Computed values

AuAlSeS in P-1 / r2SCAN+rVV10 (remark: doubtful: it includes the strain energy of another functional's geometry) / formation energy -0.72 eV per atom
ZnTiIrGa in F4̄3m / LC-ωPBE / theoretical band gap 4.60 eV
ZrSnO4 in P21/c / r2SCAN (remark: doubtful: two programs disagree under PBEsol) / mean lattice thermal conductivity at 300 K 18.21 W/(m K) / mean lattice thermal conductivity at 300 K with a single isotope of each element 18.58 W/(m K)
Ca₃S₂Se in Immm / r2SCAN / density 3.011 g/cm³ / mean distance to the nearest neighbour 2.860 Å / lattice constant a 4.086 Å / lattice constant b 5.791 Å / lattice constant c 12.27 Å / mean distance from the Ca site to its 6 nearest neighbours 2.893 Å
CaCu2S2 in P-3m1 / PET-OMAD-S (machine-learned potential) / volume 16.5 Å³ per atom
NaSnIrH6 in P3m1 / PET-MAD-S 1.6 (machine-learned potential) / volume 12.0 Å³ per atom
h-MgO in P6₃/mmc, +1.5% biaxial strain in (112̄0), no Poisson relaxation / HSE06 / theoretical band gap 4.86 eV [experiment: unstrained MgO (magnesia, Fm-3m): band gap = 7.8 eV]
Zr2Nb2Zn in I4/mmm / PET-OMAD-S (machine-learned potential) / formation energy -0.11 eV per atom